Computed values

- Ge2PBr, sheet, +1.2% uniaxial strain along a shortest lattice vector: HSE06@PBE electron affinity 4.21 eV